Simulation summary

crystal  case  method  remark  segregation energy from its most stable site in bulk Cu (negative if bound) [eV]
interstitial O impurity at an asymmetric Σ27 grain boundary in fcc Cu, (1 -4 1)/(-11 -4 5), misorientation 35.4°  ML-potential energy ranking 3 of 91 (1 = lowest energy), solute loading 1.23 atoms per nm²  RPBE  not checked against measurements  -1.25